We ran PBEsol on cubic Sc2CoNi3Sn2 (space group Pn-3m) and found that its highest magnetic moment on any atom is 0.78 μB, its magnetic polarization J is 0.00 T, its magnitude of the spin polarisation P at the Fermi energy is 0.0 % and its min(E_non-FM) − EFM is -26 meV per magnetic atom.